Calculated properties

HSE06 gives NbCoAs(010) surface (space group Pnma) (slab thickness = 7.4 Å) (remark: doubtful: it includes the strain energy of another functional's geometry) a surface formation energy of 2.26 J m-2.
PBEsol+U gives KMnF4(010) surface (space group P2_1/c) (slab thickness = 7.7 Å) a magnetic moment of 0.67 μB/atom.